Computed values

Q: What does DFT-PBEsol give for orthorhombic BaSnSTe (Pmm2, #25)?
A: The crystal density is 5.196 g/cm³, the average nearest-neighbour interatomic distance is 2.898 Å, the length of lattice vector b is 5.719 Å, the c lattice constant is 10.77 Å and the first-shell ⟨d⟩ at the Sn site is 2.879 Å.